Simulation summary

Q: What does r²SCAN give for BeZrN2 (P21/c)?
A: The net magnetization is 0.0 μB per atom.

Task: estimate the r²SCAN result for tetragonal UIr2AlSi (P4/nmm, No. 129).
Answer: net magnetization 0.0 μB per atom

Task: estimate the HSE06 result for trigonal CaBe2P2 (P-3m1, No. 164).
Answer: net magnetization 0.0 μB per atom

Task: estimate the r²SCAN result for monoclinic YHfTaO6 (C2/c, No. 15).
Answer: net magnetization 0.0 μB per atom